Computed values

## tetragonal Ga2AsN (space group P-4m2, #115)
PET-OMat-S (machine-learned potential) results
mixing enthalpy with respect to F-43m GaAs and F-43m GaN: 300.8 meV/atom